DFT results

Ca<sub>2</sub>La(O<sub>2</sub>)<sub>2</sub>F<sub>3</sub> [Cmcm, no. 63] / r²SCAN / bulk modulus K 96 GPa
HgBe<sub>3</sub>Br<sub>8</sub> [Cc, no. 9] / r²SCAN / bulk modulus K 1 GPa
Na2CaTe [I4/mmm] / r2SCAN+rVV10 / bulk modulus K 17 GPa
ordered CdSe<sub>0.25</sub>S<sub>0.75</sub> [P-43m, no. 215] / r2SCAN+rVV10 / bulk modulus K 61 GPa
sodium niobium oxide (NaNbO<sub>3</sub>) [Pc, no. 7] / r²SCAN / bulk modulus K 109 GPa; vs measured: NaNbO3 (Pbcm): bulk modulus 157.5 GPa (298 K)
Ta<sub>3</sub>WNi<sub>4</sub>B<sub>4</sub> [Pmn2<sub>1</sub>, no. 31] / r²SCAN / bulk modulus K 301 GPa
Be<sub>2</sub>Ge<sub>5</sub>N<sub>8</sub> [P2<sub>1</sub>/m, no. 11] / r²SCAN / bulk modulus K 170 GPa
HfTi<sub>2</sub>N<sub>3</sub> [Immm, no. 71] / r²SCAN / bulk modulus K 280 GPa
Sr7Ru3O13 [Pbam] / r²SCAN / bulk modulus K 137 GPa
LaCuO3 [R-3c] / r²SCAN / bulk modulus K 176 GPa
Cs4FeRuO6 [C2] / r2SCAN+U / bulk modulus K 46 GPa
TlInS2-II [R-3m] / r2SCAN+rVV10 / bulk modulus K 58 GPa
ordered BeTe<sub>0.25</sub>S<sub>0.75</sub> [I-42m, no. 121] / r2SCAN+rVV10 / bulk modulus K 86 GPa
copper metavanadate (CuV<sub>2</sub>O<sub>6</sub>) [Pbcn, no. 60] / PBEsol / bulk modulus K 155 GPa
KMn<sub>2</sub>FeO<sub>6</sub> [C2/m, no. 12] / r2SCAN+U / bulk modulus K 66 GPa
Pt4ZnSi3 [Pm] / r²SCAN / bulk modulus K 180 GPa